GaAlNSb in Pmc21 was studied in LDA, where its density of states within about 0.2 eV of the Fermi level equals 0.198 states/eV per atom. LaIr2B2N in I4/mmm was studied in BLYP, where its density of states within about 0.2 eV of the Fermi level equals 0.177 states/eV per atom. NiAg₂Si in I4/mmm was studied in r²SCAN, where its density of states within about 0.2 eV of the Fermi level equals 0.406 states/eV per atom and its mean Fermi velocity equals 7.104 10⁵ m/s. NbS in I4₁md was studied in HSE, where its density of states within about 0.2 eV of the Fermi level equals 0.467 states/eV per atom and its mean Fermi velocity equals 5.178 10⁵ m/s.